First-principles data

formula  symmetry  system  theory  remark  result
monoclinic GaGeNaS₂Se₂  C2  -  r2SCAN meta-GGA  -  mass density 3.545 g/cm³; mean distance to the closest neighbouring atom 2.347 Å; lattice parameter a 8.765 Å; lattice parameter b 9.090 Å; lattice constant c 6.109 Å; angle between the a and c axes of the conventional cell 131.8 deg
triclinic Al₂Cd₂Se₆Zn  P1  -  r2SCAN meta-GGA  -  lattice parameter a 7.132 Å; lattice parameter b 7.145 Å; lattice constant c 7.736 Å; mass density 4.668 g/cm³; mean distance to the closest neighbouring atom 2.430 Å
GeO₃Zn ilmenite  -  -  PET-OMAD-S (machine-learned potential)  -  G_VRH 53.39 GPa; Hill Young's modulus EH 145.8 GPa; c11 349.1 GPa; c12 155.4 GPa; c13 99.63 GPa; c33 253.9 GPa
Ga3In2Bi5  I-4m2  +2.4% biaxial strain in the (100) plane  r2SCAN meta-GGA  without LO-TO splitting  highest optical phonon frequency at Γ 178 cm^-1
monoclinic Ge₂H₆KNa  Pm  -  PET-MAD-S 1.6 (machine-learned potential)  doubtful: it relaxed to a cell whose proportions differ from the given one's by over 8%  G_VRH 4.40 GPa; Hill Young's modulus EH 11.06 GPa; highest Gamma-point phonon wavenumber of the calculated cell 1852 cm^-1; enthalpy of mixing ΔH_mix from the P21/m end members KGeH₃ and NaGeH₃ 16.03 meV atom⁻¹; Poisson's ratio (Hill) 0.256; vL (polycrystal) 2.508 km/s
hexagonal Al₂O₄Pb  P6₃22  -  MACE-MPA-0 (machine-learned potential)  without LO-TO splitting  highest optical phonon frequency at Γ 941 cm^-1
rhombohedral BiGaO₃  R3c  -  evGW@r2SCAN  -  calculated band gap 4.46 eV
orthorhombic B₄Mo₃Zr  Pmm2  -  DFT (PBEsol)  -  B0 277 GPa
rhombohedral Pb₆STe₆Zn  R3m  -  HSE06 hybrid DFT  doubtful: the cells may differ in a second way, such as a distortion that only some of them made, so their differences needn't come from the stated change  mean distance to the closest neighbouring atom 3.049 Å; lattice parameter a 4.459 Å; ⟨dNN⟩ (Zn site, 6-fold coordination) 3.012 Å
orthorhombic CuI₂Rb₃  Immm  -  DFT-LDA  -  volume per atom 43.3 Å³ per atom
tetragonal LiNPdSr₂  P4/mmm  -  DFT (PBEsol)  -  c33 88.57 GPa; c44 21.42 GPa; Poisson's ratio (Hill) 0.247; vL (polycrystal) 4.376 km/s; aggregate shear-wave velocity VS 2.538 km/s; Debye temperature derived from elastic moduli 304.7 K
tetragonal Mg₂SbSc  P4/mmm  -  PET-OMAD-S (machine-learned potential)  -  B0 50 GPa
orthorhombic HfK₂Na₂Te₄  C222  -  evGW0@r2SCAN  -  calculated smallest direct gap 3.797 eV
tetragonal AgAl₃Zr₄  I4/mmm  -  HSE06 hybrid DFT  -  volume per atom 19.3 Å³ per atom
monoclinic Se₂Ti  P2₁/c  -  r2SCAN meta-GGA  -  mean first-shell distance at the Se site 2.631 Å
Bi4As2TeSe3  Cm  -  DFT (PBEsol)  without LO-TO splitting  highest optical phonon frequency at Γ 234 cm^-1